compound	space group	system	functional	result
Ni2Ge	P63/mmc	(10-10) surface, 3.5 Å film	PBE	nearest-neighbor distance averaged over all atoms 2.364 Å; film thickness (nucleus to nucleus) 2.374 Å; minimum nearest-neighbour distance 2.273 Å
BeNi	Pm-3m	(110) surface, 3.7 Å film	r2SCAN	nearest-neighbor distance averaged over all atoms 2.205 Å; film thickness (nucleus to nucleus) 1.878 Å; minimum nearest-neighbour distance 2.205 Å
A-type Ce₂O₃ (0001)	-	17.8 Å film	PBEsol	nearest-neighbor distance averaged over all atoms 2.356 Å; film thickness (nucleus to nucleus) 16.11 Å; minimum nearest-neighbour distance 2.290 Å
FePt	-	(110) film, about 11 Å thick ({100} on the underlying cubic axes), with Si for the outermost Fe	PBEsol	nearest-neighbor distance averaged over all atoms 2.597 Å; height difference Δz between the highest and lowest atoms 9.540 Å; nearest-neighbor distance between a substituted site and the rest of the film 2.531 Å
zinc-blende CdTe (110)	#216	11.5 Å film	PBEsol	nearest-neighbor distance averaged over all atoms 2.777 Å; film thickness (nucleus to nucleus) 9.616 Å; minimum nearest-neighbour distance 2.757 Å
GaAlAsBi	R3m	(11-20) surface, 12.6 Å film	LDA	nearest-neighbor distance averaged over all atoms 2.507 Å; film thickness (nucleus to nucleus) 11.71 Å; minimum nearest-neighbour distance 2.423 Å
S (001)	#65	7.7 Å film	PBE	nearest-neighbor distance averaged over all atoms 2.364 Å; film thickness (nucleus to nucleus) 4.729 Å; minimum nearest-neighbour distance 2.364 Å
InGaN₂ (100)	#31	10.0 Å film	PBEsol	nearest-neighbor distance averaged over all atoms 1.957 Å; film thickness (nucleus to nucleus) 8.748 Å; minimum nearest-neighbour distance 1.836 Å
LiGe2N3	Cmc21	(110) surface, 14.3 Å film	r2SCAN	nearest-neighbor distance averaged over all atoms 1.842 Å; film thickness (nucleus to nucleus) 12.84 Å; minimum nearest-neighbour distance 1.751 Å
AuGa₂	-	thin (111)-oriented layer, about 14 Å thick, with Sn for the outermost Ga	PBEsol	nearest-neighbor distance averaged over all atoms 2.645 Å; height difference Δz between the highest and lowest atoms 12.96 Å; nearest-neighbor distance between a substituted site and the rest of the film 2.768 Å
hcp Pb (0001)	#194	11.7 Å film	PBEsol	nearest-neighbor distance averaged over all atoms 3.399 Å; film thickness (nucleus to nucleus) 8.540 Å; minimum nearest-neighbour distance 3.399 Å
PtGe2	Pnnm	(010) surface, 12.4 Å film	PBEsol	nearest-neighbor distance averaged over all atoms 2.478 Å; film thickness (nucleus to nucleus) 10.72 Å; minimum nearest-neighbour distance 2.445 Å
Zn2Sn2Se3Te3	Cm	sheet, 2 layers	PBE+D3(BJ)	nearest-neighbor distance averaged over all atoms 2.597 Å; height difference Δz between the highest and lowest atoms 12.58 Å; mean spacing of neighbouring layers 7.154 Å
PbSi₂Ge₃ (010)	#44	12.2 Å film	PBEsol	nearest-neighbor distance averaged over all atoms 2.470 Å; film thickness (nucleus to nucleus) 11.52 Å; minimum nearest-neighbour distance 2.391 Å
LuAuSn (110)	#216	7.1 Å film	PBE	nearest-neighbor distance averaged over all atoms 2.870 Å; film thickness (nucleus to nucleus) 5.204 Å; minimum nearest-neighbour distance 2.818 Å
chalcopyrite CuGaSe₂ (110)	-	5.9 Å film	LDA	nearest-neighbor distance averaged over all atoms 2.337 Å; film thickness (nucleus to nucleus) 4.489 Å; minimum nearest-neighbour distance 2.305 Å